DFT-r2SCAN run on Ti4Au2Zn5 (P2/m, monoclinic) finished: magnetic moment = 0.00 μB/atom
DFT-r2SCAN run on Nb2MnRh5 (Pbam) finished: magnetic moment = 0.00 μB/atom
DFT-r2SCAN run on Cs2NaNbF6 (Fm-3m, cubic) finished: magnetic moment = 0.00 μB/atom
DFT-r2SCAN run on LaCo3 (Pmmn, orthorhombic) finished: magnetic moment = 0.00 μB/atom
DFT-r2SCAN run on NiRhIr2 (C2/m, monoclinic) finished: magnetic moment = 0.31 μB/atom
DFT-r2SCAN run on Ti2NiPd9 (P4/mmm) finished: magnetic moment = 0.00 μB/atom
DFT-r2SCAN run on Sr8GaAl2 (C2/m, monoclinic) finished: magnetic moment = 0.09 μB/atom
r²SCAN+U run on LiMn2SnO6 (P1, triclinic) finished: magnetic moment = 0.70 μB/atom
DFT-r2SCAN run on EuZnPH (P63mc, hexagonal) finished: magnetic moment = 1.75 μB/atom
DFT-r2SCAN run on Sc3AuIn2 (P4/mmm, tetragonal) finished: magnetic moment = 0.00 μB/atom
DFT-r2SCAN run on ordered Hf0.75Ti0.25Zn2 (P3m1, trigonal) finished: magnetic moment = 0.00 μB/atom
r²SCAN+rVV10 run on C18H12MnNO7 (P-1) finished: magnetic moment = 0.00 μB/atom
DFT-r2SCAN run on HfTi5Sn3 (P63/mcm, hexagonal) finished: magnetic moment = 0.00 μB/atom
DFT-r2SCAN run on Ce2Mn2C3 (C2/m, monoclinic) finished: magnetic moment = 0.00 μB/atom
r²SCAN+U run on AlVF5 (Immm, orthorhombic) finished: magnetic moment = 0.43 μB/atom
DFT-r2SCAN run on Ti4In3 (P63/m) finished: magnetic moment = 0.00 μB/atom